DFT results

Task: estimate the r2SCAN meta-GGA result for MgBe5P4 in P-4m2.
Answer: calculated least direct gap 0.73 eV

Q: What does HSE06 hybrid DFT give for double perovskite Ba2InTaO6?
A: The calculated least direct gap is 5.97 eV, the density is 7.77 g/cm³ and the energy above competing phases is -65 meV/atom.

Task: estimate the HSE06 hybrid DFT result for NaCuSiS3 in P21.
Answer: calculated least direct gap 3.43 eV

Q: What does r2SCAN+U give for Y2MgFeO6 in P21/c?
A: The calculated least direct gap is 0.97 eV.

Task: estimate the HSE06 hybrid DFT result for Ga2SnTeSe2 in P3m1.
Answer: calculated least direct gap 0.87 eV

Task: estimate the GGA-PBE result for LiBaNbSe4 in I-4.
Answer: calculated least direct gap 1.20 eV

Task: estimate the HSE06 hybrid DFT result for SrAg2O4 in I41/a.
Answer: calculated least direct gap 2.58 eV

Task: estimate the HSE06 hybrid DFT result for K2Cu2ZnO4 in I4/mmm.
Answer: calculated least direct gap 2.15 eV